First-principles data

With collision theory for hard spheres 5 Å across, we obtain for the gas-phase ligand exchange Sc(Me-amd)3 + AlH3 → ScH(Me-amd)2 + AlH2(Me-amd) (Me-amd: N,N'-dimethylacetamidinate) (remark: not checked against measurements; no saddle was found, and the real rate may be far lower; the pair may be trapped as a complex) a log10 of an upper bound on the high-pressure-limit rate coefficient in cm³ molecule⁻¹ s⁻¹ at 100 °C of -9.4, a log10 of an upper bound on the high-pressure-limit rate coefficient in cm³ molecule⁻¹ s⁻¹ at 200 °C of -9.3, a log10 of an upper bound on the high-pressure-limit rate coefficient in cm³ molecule⁻¹ s⁻¹ at 300 °C of -9.3 and a log10 of an upper bound on the high-pressure-limit rate coefficient in cm³ molecule⁻¹ s⁻¹ at 400 °C of -9.2.
Calculations on SiHCl2 adsorbed on Si-terminated tetragonal WSi2(112) precovered with 12.9 O per nm² (1.24 nm² cell) with r2SCAN+rVV10//rev-vdW-DF2 (remark: the same calculation in rev-vdW-DF2 missed its lab check on clean surfaces; the surface itself rearranges; an adsorbed state may be short-lived; may include a further rebuilding of the surface) yield a change in adsorption energy relative to the clean surface (positive = weaker binding) of 0.76 eV.
With optB88-vdW//rev-vdW-DF2, we obtain for the reaction chd* → cyclo[CH2CHCHCHCHCH]* + H* on Rh(111) precovered with 1.9 (EtCp) per nm² (1.57 nm² cell, chd: 1,3-cyclohexadiene) (remark: the same calculation in rev-vdW-DF2 missed its lab check on clean surfaces' barriers; the clean surface's cell may differ in width; the clean surface's value is doubtful) a ΔETS relative to the clean surface (gas-phase reference for both) of 0.41 eV.
With r2SCAN+rVV10, we obtain for the reaction O-Zr(NEtMe)3* → O-ZrH(NEtMe)2* + MeN=CHMe (β-hydride elimination; following O-H* + Zr(NEtMe)4 → O-Zr(NEtMe)3* + HNEtMe; the grafted Zr is bonded to one O and one OH of the surface) on low-cristobalite SiO2(101) carrying 4.9 single (Q³) SiOH groups per 100 Å² (A_cell = 1.63 nm²) an E_HOMO (slab, vs. vacuum, after reaction, any gas product removed) of -5.41 eV, a slab ε_LUMO referenced to the vacuum level (after the step, any evolved gas removed) of -1.83 eV and a μ_after − μ_before for the surface in this step (per cell, outward component, without any gaseous product) of 0.08 e Å.
With r2SCAN+rVV10//rev-vdW-DF2, we obtain for Ru(CH3)Cl(CO)3 adsorbed on RuAl(110) exposing both Al and Ru atoms (remark: the same calculation in rev-vdW-DF2 missed its lab check; the slab's lower magnetic state isn't used) a formation energy referenced to solid Ru and gas-phase CH4, H2O, HCl and H2 of 2.25 eV.
Calculations on the product complex for the gas-phase ligand-exchange reaction InHCl2 + AlH3 → InH2Cl + AlH2Cl (singlet state) with PBE0-D3(BJ)//ωB97X-D3(BJ) (remark: not checked against measurements) yield a relative enthalpy at 298 K (vs. separated reactants) of -196.8 kJ mol⁻¹.
Calculations on a substitutional Si impurity at the La site next to an O monovacancy in A-lanthanum oxide (charge +2, at a 6-fold site of O, C1 but nearly Cs symmetry, atom: the defect's Si, with 4 O as neighbours) with r²SCAN yield a largest eigenvalue of the on-site force-constant matrix (all other atoms held fixed) of 42.4 eV/Å², a second-largest eigenvalue of the single-atom Hessian (all other atoms frozen) of 41.8 eV/Å² and a self-force constant along the softest principal axis with the rest of the lattice frozen of 33.8 eV/Å².
With ωB97M-V/SMD//B3LYP-D4, we obtain for the Si-Si bond-breaking attack of OH⁻(aq) on the SiH(SiH3)2-SiH3 cluster model of silicon (with 2 extra explicit water molecules and 1 M etchant, via an associative route) (remark: this method missed its lab check) a ΔE‡_elec(gas) contribution to ΔG‡ (25 °C) of -110.6 kJ mol⁻¹, an implicit solvation contribution to the free energy barrier at 25 °C of 109.4 kJ mol⁻¹, a zero-point energy contribution to the Gibbs free energy of activation at 25 °C of 4.4 kJ mol⁻¹, a thermal enthalpy term in the activation free energy at 25 °C of 3.0 kJ mol⁻¹ and an entropic barrier −TΔS‡ at 25 °C of 41.5 kJ mol⁻¹.
Calculations on a substitutional Ca impurity at the Zr site next to an O monovacancy in monoclinic zirconia (charge +1, spin 1/2, on the O site with 3 Zr at a mean 2.09 Å, about C1 symmetry, nucleus: Zr with 7 O at 2.05 to 2.25 Å, 2.25 Å from the atom with the most spin) with HSE (remark: this charge is never the stable one) yield a quadrupole interaction constant eQV_zz/h for zirconium-91 of -30.5 MHz, a ηQ of 0.45, an integrated spin magnetization in the atom's Voronoi volume of -0.014 electrons, a s-projected spin magnetization within the atom's PAW sphere of -0.003 electrons, a p-orbital spin population in the atom's PAW sphere of -0.001 electrons and a Nd↑ − Nd↓ in the atom's PAW sphere of -0.011 electrons.
Calculations on the band of the antisymmetric Mg-F stretch of F bonded to three Mg (mixed with the Mg-F stretch of F bonded to three Mg; motion of the slab's own bonds; 15 modes per cell) on fluorinated MgO(111), with 13.1 bridging F per nm² (0.9 nm² per periodic cell) with r2SCAN+rVV10 (remark: such values missed their lab check in r2SCAN+rVV10) yield a position of the band's lowest-lying mode in the harmonic approximation of 410 cm^-1 and a ν̃_harm of the band's highest-wavenumber component of 461 cm^-1.
With RPBE, we obtain for diffusion of the pair of substitutional Zn and a vacancy on Si sites along the (131) twin boundary in C54 TiSi2 (taking a as the shortest and c as the longest cell axis) (remark: not checked against measurements) an E_seg relative to the same defect in bulk TiSi2 (negative = bound) of -1.47 eV.
With RPBE on r2SCAN geometries, we obtain for a recoil event initiated on the nitrogen sublattice of gallium nitride (P63mc) (wurtzite phase, primary knock-on atom with 4 Ga nearest neighbors, 192-atom simulation cell, T = 0 K, initial velocity along [0.11 0.08 -0.19 -1], 10° from the vector to a nearest neighbor, aimed 0.3 Å wide of the Ga atom 1.9 Å ahead, one 32.6 eV recoil event) (remark: not checked against measurements) an excess energy of the relaxed damaged cell over the undamaged cell of 7.73 eV.
Calculations on Zn on Sn's site in rutile SnO2 (P42/mnm) (charge -1, spin 1/2, about Cs symmetry, nucleus: Sn with 6 O at 2.06 to 2.07 Å, 3.72 Å from the atom with the most spin) with PBEsol on HSE06 geometries yield an integrated spin magnetization in the atom's Voronoi volume of -0.001 electrons.
Calculations on an In atom (neighbours O at 2.09, 2.11, 2.12, 2.16, 2.19 and 2.29 Å; nearest metal Zn at 3.25 Å; 2.58 Å from the defect) at interstitial H (charge +1; as a hydroxyl; nearest metals In at 2.6 Å, In at 2.6 Å, In at 2.6 Å, Ga at 2.7 Å and In at 2.8 Å) in amorphous mixed oxide of indium, gallium and zinc in the atomic proportions 3:1:1 with HSE06 on r2SCAN geometries (remark: such values missed their lab check, which had only other elements; a learned potential made the glass; includes a lasting rearrangement of the glass) yield a ¹¹⁵In nuclear quadrupole coupling constant (C_Q) of -154 MHz and an asymmetry parameter η of the electric field gradient tensor of 0.68.
With ωB97M-V//ωB97X-D3(BJ), we obtain for the gas-phase ion-pair formation e⁻ + W(NtBu)(NMe2)2 → W(NtBu)(NMe2)⁻ + NMe2⁺ (rearranged) + e⁻ (remark: not checked against measurements; a ground state's spin is unsure) a thermodynamic threshold energy at 0 K of 8.65 eV.
Calculations on the reaction O-In(acac)2* + H2O → O-In(OH)(acac)* + Hacac (co-reactant's ligand exchange; following O-H* + In(acac)3 → O-In(acac)2* + Hacac; the grafted In is bonded to one O and two OH of the surface) on hydroxylated β-Ga2O3(010) with 5.8 terminal and 5.8 bridging OH/nm² (in-plane supercell area 1.37 nm²) with transition-state theory on ωB97M-V//r2SCAN+rVV10 (remark: r2SCAN+rVV10 missed its lab check on barriers; a higher saddle may lie on the way; a lower path may exist; the barrier may be largely the molecule's release from another site; the reference surface relaxed to a lower form) yield a base-10 logarithm of the rate constant (s⁻¹) at 400 °C, with the adsorbed state as the initial state of 0.7.